Simulation summary

HSE06 run on Sc5IrNi4 [P4/mmm], (110) surface, 4.4 Å film (remark: doubtful) finished: density of states within about 0.2 eV of the Fermi energy = 0.567 states/eV per atom